[vdW-DF3-opt2] CsGdCdSe₃ (Cmcm) (remark: in its own antiferromagnetic order): net magnetic moment μ = 0.00 μ_B/atom
[B3LYP] Th3Si2 (P4/mbm): net magnetic moment μ = 0.00 μ_B/atom
[HSEsol] Th3P4-type La₃Se₄: net magnetic moment μ = 0.00 μ_B/atom
[r²SCANh] Heusler Rh₂MnSn: net magnetic moment μ = 1.27 μ_B/atom; vs measured: saturation moment per atom 0.775 μB (L2_1)